DFT results

With r²SCAN, we obtain for Pa3ScN6 in Cmc2_1 a calculated energy gap of 1.7 eV.
Calculations on Tl2SeHI in P2_1/m with r²SCAN+rVV10 yield a calculated energy gap of 1.9 eV.
Calculations on CsKPtSe2 in Imm2 with HSE yield a calculated energy gap of 2.0 eV.
With HSE, we obtain for PdNiBeO4 in Imma a calculated energy gap of 1.5 eV.